Formula  Symmetry  Theory  Shear modulus [GPa]  Young's modulus [GPa]  Poisson ratio  Density [g/cm³]  Hydrostatic bulk modulus [GPa]  Universal anisotropy index
orthorhombic Pd5Au6Zn  Cmmm, no. 65  DFT-r2SCAN  34.7  97.3  0.40  15.3  164  1.4